Calculated properties

MACE-MPA-0 (machine-learned potential) predicts that VTiSi2 [P21/m] has a lowest optical-branch frequency at the BZ center (negative for an imaginary mode) of 135.0 cm^-1. DFT (PBEsol) gives ScH3O3 [P63/m] a lowest optical-branch frequency at the BZ center (negative for an imaginary mode) of 172.9 cm^-1, a direction-averaged optical dielectric constant of 3.765, an orientationally averaged refractive index in the long-wavelength limit of 1.940 and an extraordinary minus ordinary refractive index of 0.154. PBE+D3 predicts that rubidium graphite [P6/mmm] has a lowest optical-branch frequency at the BZ center (negative for an imaginary mode) of 52.84 cm^-1. PET-OMat-S (machine-learned potential) predicts that NbAlC2 [P4/mmm] has a lowest optical-branch frequency at the BZ center (negative for an imaginary mode) of 160.8 cm^-1. PET-OMAD-S (machine-learned potential) predicts that SnSi7 [P-43m] (+1% biaxial strain in the (001) plane) has a lowest optical-branch frequency at the BZ center (negative for an imaginary mode) of 85.07 cm^-1. DFT (PBEsol) predicts that a 2D form of TaTeSe (on the lattice of MoTeSe) has a lowest optical-branch frequency at the BZ center (negative for an imaginary mode) of -34.33 cm^-1. PET-OMAD-S+D3(BJ) (machine-learned potential) gives Be2LuN2Cl [P-6m2] a lowest optical-branch frequency at the BZ center (negative for an imaginary mode) of -69.52 cm^-1. DFT (LDA) gives PtLiSi [F-43m] a lowest optical-branch frequency at the BZ center (negative for an imaginary mode) of 267.5 cm^-1. DFT (PBEsol) gives boron subphosphide [R-3m] (-1% biaxial strain in the (10-10) plane) a lowest optical-branch frequency at the BZ center (negative for an imaginary mode) of 323.9 cm^-1, a direction-averaged optical dielectric constant of 7.615 and an orientationally averaged refractive index in the long-wavelength limit of 2.760. When unstrained B6P (R-3m) is measured, the refractive index is 2.8 (at 589 nm, in the basal plane, 300 K). Stillinger-Weber (force field) gives Zn8S5Se3 [P3m1] a lowest optical-branch frequency at the BZ center (negative for an imaginary mode) of 31.64 cm^-1. PET-OMAD-S (machine-learned potential) predicts that Y3Sn6N11 [P4bm] has a lowest optical-branch frequency at the BZ center (negative for an imaginary mode) of -233.0 cm^-1. SevenNet-0 (machine-learned potential) gives TiZrCN [P4/mmm] (-1.5% uniaxial strain along [100]) a lowest optical-branch frequency at the BZ center (negative for an imaginary mode) of 168.6 cm^-1.